DFT results

At the r2SCAN on HSE06 geometries level, Si on Zr's site next to a vacancy of O in monoclinic ZrO2 (P21/c) (charge -1, spin 1/2, on the O site with 3 Zr at a mean 2.09 Å, about C1 symmetry, nucleus: Zr with 7 O at 2.04 to 2.29 Å, 3.41 Å from the atom with the most spin) (remark: the isotropic part lacks core polarization; in a test radical the isotropic part was over 25% off the all-electron value) shows a ⁹¹Zr anisotropic hyperfine coupling constant b (A∥ = a + 2b) of -0.91 MHz.